formula; system; theory; remark; momentum transfer cross-section σmt at a collision energy of 100 eV [Å²]; momentum transfer cross-section σmt at a collision energy of 300 eV [Å²]; momentum transfer cross-section σmt at a collision energy of 1000 eV [Å²]; momentum transfer cross-section σmt at a collision energy of 3000 eV [Å²]
an isolated pair of neutral Ne and Au atoms; lowest electronic state found, classical scattering by the repulsive part of the potential, by centre-of-mass energy; scalar-relativistic r2SCAN; not checked against measurements; 3.54; 2.15; 1.11; 0.549
pair of neutral Cu and W atoms in vacuum; energy: CM frame, scattering: classical, potential: repulsive part, state: lowest found; scalar-relativistic r2SCAN; not checked against measurements; 4.16; 2.71; 1.58; 0.895
pair of neutral K and Ga atoms in vacuum; energy: CM frame, scattering: classical, potential: repulsive part, state: lowest found; scalar-relativistic LDA; not checked against measurements; 3.61; 2.06; 1.04; 0.515
pair of neutral Os and Pb atoms in vacuum; energy: CM frame, scattering: classical, potential: repulsive part, state: lowest found; scalar-relativistic LDA; not checked against measurements; 5.90; 3.94; 2.33; 1.36
pair of neutral Li and Ta atoms in vacuum; energy: CM frame, scattering: classical, potential: repulsive part, state: lowest found; scalar-relativistic MP2; not checked against measurements; 2.09; 1.12; 0.510; 0.216
pair of neutral Cl and Tc atoms in vacuum; energy: CM frame, scattering: classical, potential: repulsive part, state: lowest found; scalar-relativistic PBE0; not checked against measurements; 3.81; 2.37; 1.23; 0.594
pair of neutral O and Ir atoms in vacuum; energy: CM frame, scattering: classical, potential: repulsive part, state: lowest found; scalar-relativistic ωB97M-V; not checked against measurements; 2.76; 1.75; 0.942; 0.460
pair of neutral He and Ga atoms in vacuum; energy: CM frame, scattering: classical, potential: repulsive part, state: lowest found; scalar-relativistic CCSD(T); not checked against measurements; 1.31; 0.610; 0.234; 0.0851